DFT results

| Compound | Symmetry | Case | Functional | Remark | Result |
|---|---|---|---|---|---|
| α-cristobalite SiO2(101) slab with 4.9 single Si–OH groups per square nanometer of surface | - | reaction OH* + tBuOH → OtBu* + H2O (surface group's replacement), cell area 1.63 nm² | r2SCAN+rVV10 | - | energy of the slab's highest occupied state with respect to vacuum after reaction and desorption of any gaseous byproduct -7.38 eV; vacuum-aligned lowest empty level of the slab after reaction and purge of any gaseous product -1.30 eV; outward dipole of the supercell after the reaction and removal of any gaseous by-product, minus that of the pre-reaction surface 0.27 e Å |
| monoclinic HfO2 | P21/c | In on Hf's site next to Nb on Hf's site, net spin 1 μB at charge +1 and 0 μB at charge 0 | DD-r2SCAN | the host also self-traps holes; such values missed their lab check | Franck-Condon photoionization energy for hole release from charge +1 2.24 eV |
| reconstructed OH-terminated amorphous Al2O3 after addition of HF at 0.9 per nm² | - | recoil ejection of AlF(OH) from the surface, AlF(OH) launched as a whole with 16.22 eV along the outward normal, its Al having 2 bonds to surface O and lying 2.05 Å below the outermost atom, 1.11 nm² surface cell, T = 0 K, single trajectory | r2SCAN molecular dynamics | a learned potential made the glass | strongest force attracting the AlF(OH) species back towards the surface 4.62 eV/Å; outward normal displacement Δz of AlF(OH) at the force maximum 1.05 Å; angle between the AlF(OH) velocity and the surface normal at the moment of escape 34 degrees; translational kinetic energy of AlF(OH) parallel to the surface at the moment of escape 0.99 eV; rovibrational kinetic energy of AlF(OH) as it clears the surface 0.47 eV; instantaneous kinetic energy of the substrate atoms as the AlF(OH) breaks clear 1.41 eV |
| baddeleyite (zirconia) | - | germanium–tantalum complex (Ge_{Zr}–Ta_{Zr}), minimum-energy configuration at every charge state | DD-r2SCAN | not checked against measurements | Ω_rel for q = +1 with EF at the valence-band maximum -8.5 Å³; relaxation volume of the defect with charge +1, electron chemical potential at the CBM -8.2 Å³; dE_f/dε_∥ ((001) biaxial strain, tension positive, charge state +1, EF = E_VBM) 328 meV/%; dE_f/dε (uniaxial stress ∥ [100], tensile ε > 0, q = +1, EF = E_VBM) 96 meV/% |
| Ga2O3 in the amorphous phase | - | 13 O atoms (those within 4 Å of the defect) at an O vacancy (charge 0; the missing O was bonded to 2 Ga; nearest metals Ga at 1.4 Å, Ga at 1.6 Å, Ga at 2.7 Å, Ga at 3.6 Å and Ga at 3.6 Å) | r²SCAN | not checked against measurements; a learned potential made the glass | mean initial-state ΔEB(O 1s) relative to the same atoms with no defect -0.02 eV |
| C | Fd-3m | In on C's site, charge +1, spin 1, about C3v symmetry, nucleus: C with 4 C at 1.52 to 1.54 Å, 3.67 Å from the atom with the most spin, mean of 6 alike | PBEsol on HSE06 geometries | - | isotropic ¹³C hyperfine coupling constant 2.17 MHz; dipolar ¹³C hyperfine coupling constant T (A∥ = a_iso + 2T) 0.99 MHz; Voronoi atomic spin population ρ 0.013 electrons |
| clean Si-Co-Si trilayer-terminated CoSi2(111) | - | surface Co atom (bonded to 7 Si, and to Ti of the adsorbate; 0.5 Å below the adsorbate-free surface's top heavy atom) beside intact adsorbed TiI4, adsorbate coverage of 0.91 per nm² | r2SCAN ΔSCF on r2SCAN+rVV10 geometries | its lab check passed, but had no case like this; partly dissociated, with a bond stretched by over 18%; at best metastable, as a reacted form is lower | Co 2p3/2 binding energy shift relative to the substrate peak 0.29 eV; Co 2p3/2 core-level shift excluding final-state screening, relative to the same line of the substrate 0.45 eV; final-state contribution to the Co 2p3/2 core-level shift relative to the substrate peak -0.16 eV |
| NH2NH on Pt(111) | - | - | r2SCAN+rVV10//rev-vdW-DF2 | the same calculation in rev-vdW-DF2 missed its lab check | formation energy (reference species: NH3(g), H2(g)) 0.65 eV |
| intermediate in the gas-phase reaction IrCl(CO)3 + Si2Cl6 → Ir(SiCl3)(CO)3 + SiCl4 | - | singlet, containing the reactant's Ir–Cl bond and the product's Ir–Si bond but no other reacting bond | r2SCAN-D4//ωB97X-D3(BJ) | not checked against measurements | H_rel (298 K, separated reactants as zero) -97.3 kJ mol⁻¹ |
| amorphous Al2O3/amorphous InGaZnO4 heterostructure | - | O atom (bonded to 1 Ga at 1.97 Å, 1 Zn at 2.09 Å and 2 In at 2.11 to 2.45 Å; 1.2 Å from the defect's centre; 6.8 Å into the amorphous InGaZnO4 from the other interface) at an O vacancy (charge +2; 6.4 Å into the amorphous InGaZnO4 from the interface) in a stack | PBEsol ΔSCF on HSE06 geometries | atoms' shifts narrowly missed their lab check; one small model of the interface; includes a wider rearrangement of the stack; atoms move off their sites; the defect has rebonded away from its first site | ΔEB(O 1s) referenced to the average line position inside the a-InGaZnO4 layer without the defect 0.88 eV; initial-state contribution to the O 1s core-level shift relative to the mean line position inside defect-free amorphous InGaZnO4 1.03 eV; O 1s CLS, screening part (ref. mean line inside defect-free a-InGaZnO4) -0.15 eV |
| oxidative reaction between the HO2⁻ ion and the Si–H bond of Si(GeH3)F2–H (model cluster for SiGe) in aqueous medium | - | multistep oxidation in 1 M etchant with 3 extra explicit solvent waters | PBE0-D3(BJ)/SMD//B3LYP-D4 | this method missed its lab check; the change with temperature is unreliable | log10 of the Eyring rate constant per bond (s⁻¹) at 80 °C and 1 M etchant 4.5 |
| InAs(110) (bare) | - | band of the Hf-Cl stretch of Cl bonded to Hf (the higher in wavenumber of 2 such; one mode per cell) at the reacting site after the step HfCl4 → HfCl3* + Cl*, 1.6 nm² surface cell | r2SCAN+rVV10 | noisy force constants; the product may have lower forms | longitudinal interatomic force constant (Cartesian IFC) of the bond 17.5 eV/Å² |
| SiH3CH3* dissociation to CH3* and SiH3* on the Si-terminated NiSi2(111) surface at a precoverage of 9.5 Cl nm⁻² | - | supercell area of 1.15 nm² | rev-vdW-DF2 | this method missed its lab check on clean surfaces' barriers; the surface itself rearranges; the barrier may be too high, as the path starts above the reactants' lowest state; the layer rearranges into a higher form than its reference, and a lower one may exist | forward activation barrier from the adsorbed reactant 3.04 eV |
| polar orthorhombic (Pca21) ZrO2 with La on 6.25% of the cation sites and compensating vacancies on 1.56% of the O sites | - | clamped to the polar phase's (111) plane at +1% biaxial strain, in its own lowest orientation, one quasi-random Zr30La2O63 cell | LDA | not checked against measurements | minimum pseudocubic lattice parameter 5.061 Å; intermediate pseudocubic lattice parameter 5.095 Å; longest pseudocubic lattice constant 5.256 Å |
| SiO2/GaN(1-100) | - | N atom (bonded to 4 Ga at 1.92 to 1.99 Å; 3.3 Å from the defect's centre; 3.5 Å into the GaN from the interface) at an N vacancy (charge -1; 4.4 Å into the GaN from the interface) in a stack | r2SCAN ΔSCF on HSE06 geometries | atoms' shifts narrowly missed their lab check; one small model of the interface | N 1s core-level shift relative to the mean binding energy inside defect-free GaN -0.65 eV |
| amorphous In-Ga-Zn oxide (In:Ga:Zn = 2:1:3) | - | Zn atom (bonded to 4 O; 3.40 Å from the defect) at an O vacancy holding one H (charge -1; as H on metal; the missing O was bonded to 3 In; nearest metals In at 2.1 Å, In at 2.6 Å, In at 2.6 Å, Ga at 2.6 Å and Ga at 3.1 Å) | HSE06 on r2SCAN geometries | such values missed their lab check; a learned potential made the glass; the structure isn't a minimum in HSE06; it may ionize in a larger cell; metals trap two of the electrons, and in HSE06 such forms are almost never as stable as charge +1 | QCC C_Q for Zn-67 -27.4 MHz |